Computed values

At the r²SCAN level, ZrNiPd<sub>2</sub> [No. 194] shows a D<sub>calc</sub> of 10.02 g/cm³, an E<sub>compound</sub> − E<sub>competing</sub> phases of 43 meV per atom, a cohesive energy per atom of 5.30 eV per atom and a total DOS at the Fermi energy of 0.19 per eV per atom.
At the r²SCAN level, ZnGa<sub>6</sub>ON<sub>6</sub> [No. 173] shows a D<sub>calc</sub> of 6.04 g/cm³, an E<sub>compound</sub> − E<sub>competing</sub> phases of 22 meV per atom and a cohesive energy per atom of 4.35 eV per atom.